{"compound": "AgSiSb", "space_group": "R3m", "method": "r2SCAN+D4", "cell volume per atom [Å³ per atom]": 28}